Simulation summary

Compound; Space group; Functional; Direct absorption onset at α = 1 μm⁻¹ [eV]; Calculated absorption threshold measured from the band-gap energy [eV]; Direct absorption onset at α = 10 μm⁻¹ [eV]; Direct optical absorption coefficient α at λ = 589 nm [per μm]; Ideal solar conversion efficiency of a 0.5 micron thick PV cell without phonon-assisted absorption [%]
C18H13Cl2NO3; P-1; r2SCAN+rVV10 shifted to the HSE06 gap; 3.65; 0.04; 3.65; 0.00; 0.7